Calculations on Pb₂CSn (P4̄m2) with PET-OMAD-S (machine-learned potential) yield an elastic constant C11 of 56.66 GPa, an elastic constant C12 of 26.50 GPa, an elastic constant C13 of 31.19 GPa, an elastic constant C33 of 86.01 GPa, an elastic constant C44 of -11.92 GPa and a highest zone-centre vibration of the computed cell of 458.0 cm⁻¹. Calculations on WCo₂Al (P4/mmm) with PET-OMat-S (machine-learned potential) yield an elastic constant C11 of 370.9 GPa, an elastic constant C12 of 90.77 GPa, an elastic constant C13 of 171.1 GPa, an elastic constant C33 of 240.2 GPa, an elastic constant C44 of 101.7 GPa and a highest zone-centre vibration of the computed cell of 303.4 cm⁻¹. With MACE-MPA-0 (machine-learned potential), we obtain for Mg2AuAgCd2 (P-6m2) an elastic constant C11 of 88.26 GPa, an elastic constant C12 of 91.81 GPa, an elastic constant C13 of 28.81 GPa, an elastic constant C33 of 96.49 GPa, an elastic constant C44 of 8.76 GPa and a highest zone-centre vibration of the computed cell of 263.8 cm⁻¹. With SevenNet-l3i5 (machine-learned potential), we obtain for ordered K₀.₅Li₀.₅NbO₃ (R3) (remark: doubtful: the cell is unstable against strain in DFT) an elastic constant C11 of 96.16 GPa, an elastic constant C12 of 29.51 GPa, an elastic constant C13 of 21.97 GPa, an elastic constant C33 of 159.0 GPa and an elastic constant C44 of -106.1 GPa. Calculations on Li₄ZnFeO₄ (P3̄m1) (1 + 1 superlattice) with PET-OMat-S (machine-learned potential) yield an elastic constant C11 of 160.2 GPa, an elastic constant C12 of 117.2 GPa, an elastic constant C13 of 62.30 GPa, an elastic constant C33 of 164.4 GPa and an elastic constant C44 of 39.83 GPa. With SevenNet-0 (machine-learned potential), we obtain for La₂SbF₂Br (P4mm) (remark: doubtful: it relaxed to a cell whose proportions differ from the given one's by over 8%) an elastic constant C11 of 95.06 GPa, an elastic constant C12 of 39.05 GPa, an elastic constant C13 of 54.80 GPa, an elastic constant C33 of 92.32 GPa, an elastic constant C44 of 0.09 GPa and a highest zone-centre vibration of the computed cell of 268.7 cm⁻¹. With MACE-MPA-0 (machine-learned potential), we obtain for CaCdAsH (P4/mmm) (1 + 1 superlattice) (remark: doubtful: the cell is unstable against strain in DFT) an elastic constant C11 of 75.72 GPa, an elastic constant C12 of 52.90 GPa, an elastic constant C13 of 30.28 GPa, an elastic constant C33 of 86.87 GPa and an elastic constant C44 of -18.53 GPa.